Calculations on a shorted parallel-plate capacitor made of (0001)-oriented WZ ZnO and (111)-oriented, vanadium-terminated VN electrodes (8 cation planes thick, rock-salt VN strained to fit the film, single domain, planes counted from the interface that the polarization points away from) with r²SCAN+rVV10 (remark: not checked against measurements; an electrode reconstructed; an interface reacted) yield an out-of-plane polar cation–anion displacement in cation layer 1 of 1.35 Å, an out-of-plane polar cation–anion displacement in cation layer 2 of 0.67 Å, an out-of-plane polar cation–anion displacement in cation layer 3 of 0.66 Å, an out-of-plane polar cation–anion displacement in cation layer 4 of 0.65 Å, an out-of-plane polar cation–anion displacement in cation layer 5 of 0.65 Å and an out-of-plane polar cation–anion displacement in cation layer 6 of 0.65 Å. With r²SCAN+rVV10, we obtain for a shorted parallel-plate capacitor made of (0001)-oriented WZ Al0.86B0.14N and (111)-oriented, nitrogen-terminated VN electrodes (N = 8 cation planes, ordered alloy, minority cation in zigzag chains, rock-salt VN strained to the film, single domain, planes counted from the interface the polarization is directed away from) (remark: not checked against measurements; an electrode reconstructed; an interface reacted) an out-of-plane polar cation–anion displacement in cation layer 1 of 0.54 Å, an out-of-plane polar cation–anion displacement in cation layer 2 of 0.55 Å, an out-of-plane polar cation–anion displacement in cation layer 3 of 0.55 Å, an out-of-plane polar cation–anion displacement in cation layer 4 of 0.55 Å, an out-of-plane polar cation–anion displacement in cation layer 5 of 0.55 Å and an out-of-plane polar cation–anion displacement in cation layer 6 of 0.55 Å. Calculations on a shorted capacitor of polar (Pca21) Hf0.5Zr0.5O2 (001) between O-ended IrO2(100) electrodes (8 cation planes thick, ordered alloy, rutile IrO2 strained to fit the film, abrupt single-domain model, polarization counted from cubic fluorite, with 1 O added for each outermost cation at its top interface, polarized away from the top interface, planes counted from the interface that the polarization points away from) with r²SCAN+rVV10 (remark: not checked against measurements; the film became distorted at an interface) yield an out-of-plane polar cation–anion displacement in cation layer 1 of -0.12 Å, an out-of-plane polar cation–anion displacement in cation layer 2 of 0.15 Å, an out-of-plane polar cation–anion displacement in cation layer 3 of 0.17 Å, an out-of-plane polar cation–anion displacement in cation layer 4 of 0.17 Å, an out-of-plane polar cation–anion displacement in cation layer 5 of 0.17 Å and an out-of-plane polar cation–anion displacement in cation layer 6 of 0.17 Å.